{"formula": "MnFe5Ga2", "sg": "I4/mmm, No. 139", "xc": "PBEsol", "magnetic moment per atom [μB per atom]": 1.41}
{"formula": "Fe3Ge", "sg": "Pm-3m", "xc": "LDA", "magnetic moment per atom [μB per atom]": 1.41, "experimental value": "saturation moment per atom = 1.65 μB (cubic L1_2 (ε1), 0 K)"}
{"formula": "SrNi4O8", "sg": "R-3m, No. 166", "xc": "WC", "magnetic moment per atom [μB per atom]": 0.13}
{"formula": "RbMnVF6", "sg": "P312, No. 149", "xc": "PBEsol", "magnetic moment per atom [μB per atom]": 0.78}
{"formula": "Ba3Cr2O8 (barium chromate(V))", "sg": "R-3m, No. 166", "xc": "HSE06", "magnetic moment per atom [μB per atom]": 0.15}
{"formula": "vanadium(IV) oxide(R)", "case": "uniaxially strained by +1.5% along [110]", "xc": "PBEsol+U", "magnetic moment per atom [μB per atom]": 0.33}
{"formula": "GdSn3", "sg": "P4/mmm, No. 123", "case": "under uniaxial strain of -1.5% in the [110] direction, other dimensions fixed", "xc": "MS0", "magnetic moment per atom [μB per atom]": 0.00}
{"formula": "Mn6GaGe", "sg": "P4/mmm, No. 123", "xc": "r²SCAN", "magnetic moment per atom [μB per atom]": 0.44}